Computed values

ZrIr3B in Pm-3m / PBEsol / ΔEf -0.6 eV per atom
C2H8CdI2N4O2 in P21/c / r²SCAN+D3(BJ) / ΔEf -0.6 eV per atom
UBi2 in Pnma / MACE-MPA-0 (machine-learned potential) / ΔEf 0.1 eV per atom; vs measured: UBi2 (P4/nmm): formation enthalpy = -102 kJ/mol (298 K)
TaNbCo4 in P-3m1 / PET-OMat-S (machine-learned potential) / ΔEf -0.2 eV per atom